DFT results

formula; case; theory; remark; distance from N to its nearest bonded Ti neighbour [angstrom]; longest N-Ti bond distance [angstrom]; length of the N-In bond to the adsorbed species [angstrom]
fully NH-covered TiN(111), with NH on the N sites that continue the bulk lattice; "surface N atom (bonded to 3 Ti, and to In of the adsorbate; level with the adsorbate-free surface's top heavy atom) beside the adsorbed product of the step N-H* + InMe3 → N-InMe2* + CH4, coverage 1.08 per nm²"; r2SCAN+rVV10; "an idealized termination; the product may have lower forms"; 1.95; 2.03; 2.15